When a surface Si atom (bonded to Si and 4 Ti, and to Mo of the adsorbate; 0.1 Å below the adsorbate-free surface's top heavy atom) beside intact adsorbed MoOCl4 on pristine C54 TiSi2(001) (adsorption density 0.64 nm⁻²) is calculated with PBEsol ΔSCF on r2SCAN+rVV10 geometries (remark: its lab check passed, but had no case like this; the thin slab distorts; the surface is metastable, as it has a lower form; partly dissociated, with a bond stretched by over 18%; at best metastable, as a reacted form is lower), the binding energy of the Si 2p3/2 photoemission line (zero at the Fermi level, calibrated using one measured line) is 99.33 eV and the Si 2p3/2 core-level shift with respect to the substrate line is 0.17 eV.
We ran r2SCAN ΔSCF on r2SCAN+rVV10 geometries on a surface Si atom (bonded to O and 2 C, and to F of the adsorbate; 1.4 Å below the adsorbate-free surface's top heavy atom) beside reacted SF4 (split into CH3F3S (with CH3 from the slab, with no bond to the surface) and F (on Si)) on trimethylsilylated α-cristobalite SiO2(101) (2.4 OSiMe3/nm², 2.4 OH/nm²) (adsorption density 0.61 nm⁻²) (remark: its lab check passed, but had no case like this; one of several forms of this termination; other products may be lower) and found that its binding energy E_b of the silicon 2p3/2 level with respect to the vacuum level of the surface without adsorbates (calibrated to one measured line) is 106.81 eV, its Si 2p3/2 core-level shift with respect to the substrate line is -1.03 eV, its initial-state part of BE(Si 2p3/2) − BE(substrate Si 2p3/2) is -1.01 eV and its final-state contribution to the Si 2p3/2 core-level shift relative to the substrate peak is -0.02 eV.
When a surface Si atom (bonded to 3 Si, and to O of the adsorbate; level with the adsorbate-free surface's top heavy atom) beside reacted HCOOH (turned into CH3O2 (with H from the slab, on Si)) on (110) face of silicon whose topmost atoms each carry a single hydrogen atom (adsorption density 0.80 nm⁻²) is calculated with r2SCAN ΔSCF on r2SCAN+rVV10 geometries (remark: other products may be lower), the binding energy E_b of the silicon 2p3/2 level with respect to the vacuum level of the surface without adsorbates (calibrated to one measured line) is 104.71 eV, the Si 2p3/2 core-level shift with respect to the substrate line is 0.82 eV, the initial-state part of BE(Si 2p3/2) − BE(substrate Si 2p3/2) is 0.41 eV and the final-state contribution to the Si 2p3/2 core-level shift relative to the substrate peak is 0.41 eV.
When a Si atom (bonded to 4 O, and to O of the surface) of intact adsorbed Si(OEt)4 on hydroxylated (-111) surface of monoclinic ZrO2 with 4.5 bridging OH groups per nm² (adsorption density 0.75 nm⁻²) is calculated with r2SCAN ΔSCF on r2SCAN+rVV10 geometries (remark: its lab check passed, but had no case like this; a bond of the surface opens), the binding energy E_b of the silicon 2p3/2 level with respect to the vacuum level of the surface without adsorbates (calibrated to one measured line) is 107.65 eV.
When a Si atom (bonded to 3 H and N) of intact adsorbed SiH3(NMe2) on pristine aluminum (111) substrate (adsorption density 0.91 nm⁻²) is calculated with PBEsol ΔSCF on r2SCAN+rVV10 geometries (remark: its lab check passed, but had no case like this), the binding energy of the Si 2p3/2 photoemission line (zero at the Fermi level, calibrated using one measured line) is 101.65 eV.
We ran HSE06 ΔSCF on r2SCAN+rVV10 geometries on a surface Si atom (bonded to 2 Ge and Si, and to Mo of the adsorbate; 0.5 Å below the adsorbate-free surface's top heavy atom) beside reacted Mo(CO)6 (split into C5MoO5 (on Ge and Si) and CO (on Si)) on bare Si0.5Ge0.5(100), with buckled dimers (p(2×2)) (coverage 0.82 per nm²) (remark: its lab check passed, but had no case like this; one random arrangement of the alloy; other products may be lower) and found that its binding energy E_b of the silicon 2p3/2 level with respect to the vacuum level of the surface without adsorbates (calibrated to one measured line) is 104.03 eV and its Si 2p3/2 core-level shift with respect to the substrate line is -0.19 eV.
We ran PBEsol ΔSCF on r2SCAN+rVV10 geometries on a surface Si atom (bonded to 3 N, and to F of the adsorbate; 0.4 Å below the adsorbate-free surface's top heavy atom) beside reacted BF3 (split into BF2 (on N and Si) and F (on Si)) on beta-Si3N4 (0001) (clean surface) (adsorption density 0.67 nm⁻²) (remark: its lab check passed, but had no case like this; the surface is metastable, as it has a lower form; other products may be lower) and found that its binding energy E_b of the silicon 2p3/2 level with respect to the vacuum level of the surface without adsorbates (calibrated to one measured line) is 107.51 eV and its Si 2p3/2 core-level shift with respect to the substrate line is 0.79 eV.
We ran RPBE ΔSCF on r2SCAN+rVV10 geometries on a surface Si atom (bonded to 4 Ni and Si, and to Cl and W of the adsorbate; 0.1 Å above the adsorbate-free surface's top heavy atom) beside intact adsorbed WCl5 on NiSi(010) (clean surface, Pnma indexing, b = shortest axis) (adsorption density 0.89 nm⁻²) (remark: its lab check passed, but had no case like this; the thin slab distorts; the surface is metastable, as it has a lower form; at best metastable, as a reacted form is lower) and found that its binding energy of the Si 2p3/2 photoemission line (zero at the Fermi level, calibrated using one measured line) is 100.06 eV and its Si 2p3/2 core-level shift with respect to the substrate line is 0.39 eV.
We ran r2SCAN ΔSCF on r2SCAN+rVV10 geometries on a Si atom (in Cl2Si; bonded to 2 Cl, and to 2 Ge of the surface) of the adsorbed product of the step SiCl3* → SiCl2* + Cl* (earlier: Si2Cl6 dissociates at its bond to SiCl3; SiCl3 = trichlorosilyl) on clean Ge(100)-p(2×2) with buckled dimers (adsorption density 0.78 nm⁻²) (remark: its lab check passed, but had no case like this; the product may have lower forms) and found that its binding energy E_b of the silicon 2p3/2 level with respect to the vacuum level of the surface without adsorbates (calibrated to one measured line) is 105.91 eV.
When a Si atom (bonded to H and 3 Cl, and to O of the surface) of intact adsorbed SiHCl3 on ZnO(0001) (wurtzite, hydroxylated, 5.6 bridging OH/nm²) (adsorption density 0.92 nm⁻²) is calculated with r2SCAN ΔSCF on r2SCAN+rVV10 geometries (remark: its lab check passed, but had no case like this; the slab has an unscreened polarization field; the slab's own field lowers the top's lines by roughly 0.2 eV against the substrate's; at best metastable, as a reacted form is lower; a bond of the surface opens), the binding energy E_b of the silicon 2p3/2 level with respect to the vacuum level of the surface without adsorbates (calibrated to one measured line) is 106.15 eV.
We ran RPBE ΔSCF on r2SCAN+rVV10 geometries on a Si atom (bonded to C and 3 Cl) of intact adsorbed SiMeCl3 on pristine ruthenium (0001) substrate (adsorption density 0.99 nm⁻²) (remark: its lab check passed, but had no case like this; at best metastable, as a reacted form is lower) and found that its binding energy of the Si 2p3/2 photoemission line (zero at the Fermi level, calibrated using one measured line) is 102.65 eV.
We ran r2SCAN ΔSCF on r2SCAN+rVV10 geometries on a surface Si atom (bonded to Co, and to 2 Cl and P of the adsorbate; 1.1 Å above the adsorbate-free surface's top heavy atom) beside reacted PCl3 (split into P (on Co and Si), 2 × Cl (on Si) and Cl (on Co and Si)) on CoSi2(111) (bare, Si-Co-Si termination) (adsorption density 0.91 nm⁻²) (remark: its lab check passed, but had no case like this; other products may be lower) and found that its binding energy of the Si 2p3/2 photoemission line (zero at the Fermi level, calibrated using one measured line) is 100.72 eV, its Si 2p3/2 core-level shift with respect to the substrate line is 1.33 eV, its initial-state part of BE(Si 2p3/2) − BE(substrate Si 2p3/2) is 1.16 eV and its final-state contribution to the Si 2p3/2 core-level shift relative to the substrate peak is 0.17 eV.
When a Si atom (in H3NSi3; bonded to H, N and Si, and to 3 Ta of the surface; one of 2 alike) of reacted trisilylamine (split into H3NSi3 (on Ta) and 6 × H (on Ta)) on pristine tantalum (110) substrate (adsorption density 0.81 nm⁻²) is calculated with PBEsol ΔSCF on r2SCAN+rVV10 geometries (remark: its lab check passed, but had no case like this; other products may be lower), the binding energy of the Si 2p3/2 photoemission line (zero at the Fermi level, calibrated using one measured line) is 99.83 eV.